Computed values

SbAs7O12 (P1); SevenNet-0+D3(BJ) (machine-learned potential); K_0: 17 GPa
K2NiCoH6 (P-3m1); GGA-PBEsol; K_0: 33 GPa
perovskite-type LaRh3B; WC; K_0: 184 GPa
Ti2Rh2CoCuAl2 (P-4m2); LDA; K_0: 203 GPa